First-principles data

Calculations on tetrakis(dimethylamido)zirconium adsorbed on a full inhibitor layer of bis(dimethylamino)dimethylsilane (bound by SiMe2(NMe2)2 + H* → SiC4H12N* + C2H7N; 2.1 per nm²), less one molecule per cell, on a-SiO2 with a surface OH coverage of 4.1 per nm² (1.45 nm² cell) with transition-state theory on rev-vdW-DF2//r²SCAN+rVV10 (remark: not checked against measurements; one patch of a glass that a learned potential made; the reference layer relaxed to a lower form; the slab has a lower form; with estimated vibrations) yield a common logarithm of k_des in s⁻¹ for the molecularly adsorbed species leaving intact at 150 °C of 12.1.
Calculations on W(CO)6 adsorbed on a-Si3N4 surface bearing 4.3 NH2 groups and 4.3 NH groups per nm² (1.16 nm² cell) with transition-state theory on rev-vdW-DF2//r²SCAN+rVV10 (remark: not checked against measurements; one patch of a glass that a learned potential made; the slab has a lower form) yield a common logarithm of k_des in s⁻¹ for the molecularly adsorbed species leaving intact at 150 °C of 12.6.